First-principles data

We ran r2SCAN+rVV10 on a gain peak (mostly the scissor of CH2 bonded to C and Si) in the infrared difference spectrum (after less before, reacting groups only, field normal to the surface, 20 cm-1 line width) of the step O-H* + Si(nPr)Cl3 → O-Si(nPr)Cl2* + HCl on α-cristobalite SiO2(101) surface with 4.9 single silanol groups per nm² (computational cell 1.6 nm² in area) (remark: such values missed their lab check in r2SCAN+rVV10; the product may have lower forms) and found that its harmonic wavenumber is 1423 cm-1.